Within r²SCAN, an O atom (bonded to 2 In and 1 Ga; 3.12 Å from the defect) at an O vacancy holding one H (charge +1; as H on metal; the missing O was bonded to 2 In, 1 Ga and 1 Zn; nearest metals Ga at 1.9 Å, Zn at 2.1 Å, In at 2.3 Å, In at 2.7 Å and In at 3.2 Å) in amorphous 3:2:1 indium-gallium-zinc oxide (remark: not checked against measurements; a learned potential made the glass; without the cell's charged background, about 0.2 eV higher per unit of positive charge; with the core hole its sign may differ) is found to have an initial-state O 1s binding-energy shift (relative to its element's mean in the defect-free film) of 0.39 eV and an initial-state O 1s binding-energy shift (relative to the same atom without the defect) of 0.03 eV. An O atom (bonded to 3 In and 1 Zn; 3.34 Å from the defect) at an O vacancy holding one H (charge -1; as H on metal; the missing O was bonded to 3 In; nearest metals In at 1.8 Å, In at 2.0 Å, In at 3.0 Å, In at 3.5 Å and Zn at 3.5 Å) in a-InZnO (In:Zn = 2:1) was studied in r²SCAN (remark: not checked against measurements; a learned potential made the glass; it may ionize in a larger cell; metals trap two of the electrons, and in HSE06 such forms are almost never as stable as charge +1; includes a lasting rearrangement of the glass; without the cell's charged background, about 0.2 eV higher per unit of positive charge; with the core hole its sign may differ), where its initial-state O 1s binding-energy shift (relative to its element's mean in the defect-free film) equals -0.25 eV and its initial-state O 1s binding-energy shift (relative to the same atom without the defect) equals -0.21 eV. An O atom (bonded to 1 In and 3 Zn; 3.92 Å from the defect) at interstitial H (charge +1; as a hydroxyl; nearest metals Zn at 2.3 Å, Ga at 2.5 Å, Ga at 2.6 Å, In at 2.6 Å and In at 2.9 Å) in amorphous 2:1:3 indium-gallium-zinc oxide was studied in r²SCAN (remark: not checked against measurements; a learned potential made the glass; without the cell's charged background, about 0.2 eV higher per unit of positive charge; with the core hole its sign may differ), where its initial-state O 1s binding-energy shift (relative to its element's mean in the defect-free film) equals -0.24 eV and its initial-state O 1s binding-energy shift (relative to the same atom without the defect) equals 0.01 eV. Within r²SCAN, an O atom (bonded to 5 In; 3.00 Å from the defect) at an O vacancy (charge 0; the missing O was bonded to 3 In and 2 Zn; nearest metals In at 1.5 Å, In at 2.3 Å, In at 2.4 Å, Zn at 2.4 Å and Zn at 2.5 Å) in amorphous 4:1:1 indium-gallium-zinc oxide (remark: not checked against measurements; a learned potential made the glass; with the core hole its sign may differ) is found to have an initial-state O 1s binding-energy shift (relative to its element's mean in the defect-free film) of 0.13 eV and an initial-state O 1s binding-energy shift (relative to the same atom without the defect) of -0.01 eV. Within r²SCAN, an O atom (bonded to 3 In; 2.89 Å from the defect) at interstitial H (charge -1; as H on metal; nearest metals In at 1.7 Å, In at 2.7 Å, In at 2.9 Å, In at 3.3 Å and In at 3.4 Å) in a-InGaO (In:Ga = 2:1) (remark: not checked against measurements; a learned potential made the glass; usually not the lowest form at this charge; includes a lasting rearrangement of the glass; without the cell's charged background, about 0.2 eV higher per unit of positive charge; with the core hole its sign may differ) is found to have an initial-state O 1s binding-energy shift (relative to its element's mean in the defect-free film) of -0.22 eV and an initial-state O 1s binding-energy shift (relative to the same atom without the defect) of -0.15 eV. An O atom (bonded to 2 In and 2 Zn; 3.16 Å from the defect) at interstitial H (charge -1; as H on metal; nearest metals Zn at 1.6 Å, In at 1.8 Å, Zn at 2.3 Å, Zn at 3.3 Å and In at 3.4 Å) in a-InZnO (In:Zn = 1:2) was studied in r²SCAN (remark: not checked against measurements; a learned potential made the glass; usually not the lowest form at this charge; without the cell's charged background, about 0.2 eV higher per unit of positive charge; with the core hole its sign may differ), where its initial-state O 1s binding-energy shift (relative to its element's mean in the defect-free film) equals 0.43 eV and its initial-state O 1s binding-energy shift (relative to the same atom without the defect) equals 0.15 eV. Within r²SCAN, an O atom (bonded to 3 In; 3.85 Å from the defect) at interstitial H (charge +1; as a hydroxyl; nearest metals Zn at 2.5 Å, In at 2.6 Å, In at 2.7 Å, In at 2.9 Å and In at 3.1 Å) in a-InZnO (In:Zn = 5:1) (remark: not checked against measurements; a learned potential made the glass; without the cell's charged background, about 0.2 eV higher per unit of positive charge; with the core hole its sign may differ) is found to have an initial-state O 1s binding-energy shift (relative to its element's mean in the defect-free film) of -0.28 eV and an initial-state O 1s binding-energy shift (relative to the same atom without the defect) of 0.15 eV. An O atom (bonded to 2 Ga and 1 Zn; 3.50 Å from the defect) at interstitial H (charge +1; as a hydroxyl; nearest metals Ga at 2.4 Å, Ga at 2.6 Å, In at 2.6 Å, Zn at 2.8 Å and In at 3.3 Å) in amorphous In-Ga-Zn oxide (In:Ga:Zn = 1:4:1) was studied in r²SCAN (remark: not checked against measurements; a learned potential made the glass; includes a lasting rearrangement of the glass; without the cell's charged background, about 0.2 eV higher per unit of positive charge; with the core hole its sign may differ), where its initial-state O 1s binding-energy shift (relative to its element's mean in the defect-free film) equals 0.00 eV and its initial-state O 1s binding-energy shift (relative to the same atom without the defect) equals 0.30 eV. Within r²SCAN, an O atom (bonded to 3 Ga; 3.61 Å from the defect) (the lower in shift of 2 such) at interstitial H (charge -1; as a hydroxyl; nearest metals Ga at 2.4 Å, Ga at 2.6 Å, Ga at 3.0 Å, Ga at 3.4 Å and Ga at 3.4 Å) in amorphous Ga2O3 (remark: not checked against measurements; a learned potential made the glass; metals trap two of the electrons; includes a lasting rearrangement of the glass; without the cell's charged background, about 0.2 eV higher per unit of positive charge; with the core hole its sign may differ) is found to have an initial-state O 1s binding-energy shift (relative to its element's mean in the defect-free film) of -0.26 eV and an initial-state O 1s binding-energy shift (relative to the same atom without the defect) of -0.25 eV. Within r²SCAN, an O atom (bonded to 2 Ga and 1 Zn; 2.40 Å from the defect) at an O vacancy (charge +2; the missing O was bonded to 3 Ga; nearest metals Ga at 2.0 Å, Ga at 2.1 Å, Ga at 2.7 Å, Ga at 2.7 Å and Zn at 3.2 Å) in a-GaZnO (Ga:Zn = 5:1) (remark: not checked against measurements; a learned potential made the glass; without the cell's charged background, about 0.2 eV higher per unit of positive charge; with the core hole its sign may differ) is found to have an initial-state O 1s binding-energy shift (relative to its element's mean in the defect-free film) of -0.11 eV and an initial-state O 1s binding-energy shift (relative to the same atom without the defect) of 0.49 eV. An O atom (bonded to 3 In; 2.93 Å from the defect) at an O vacancy with one H 2.1 Å away (charge -1; as H on metal; the missing O was bonded to 3 In and 1 Zn; the metals nearest to the vacant site are In at 1.6 Å, In at 1.8 Å, Zn at 2.4 Å, In at 2.8 Å and In at 3.5 Å) in amorphous 10:1:1 indium-gallium-zinc oxide was studied in r²SCAN (remark: not checked against measurements; a learned potential made the glass; it may ionize in a larger cell; metals trap two of the electrons, and in HSE06 such forms are almost never as stable as charge +1; without the cell's charged background, about 0.2 eV higher per unit of positive charge; with the core hole its sign may differ), where its initial-state O 1s binding-energy shift (relative to its element's mean in the defect-free film) equals -0.28 eV and its initial-state O 1s binding-energy shift (relative to the same atom without the defect) equals -0.20 eV. An O atom (neighbours Zn at 2.01 Å (which has 4 O), Zn at 2.03 Å (4 O), In at 2.04 Å (5 O), In at 2.18 Å (6 O)) in amorphous 5:1:6 indium-gallium-zinc oxide (defect-free, quenched sample 7) was studied in r²SCAN (remark: not checked against measurements; a learned potential made the glass), where its initial-state O 1s binding-energy shift (relative to its element's mean in the defect-free film) equals 0.08 eV.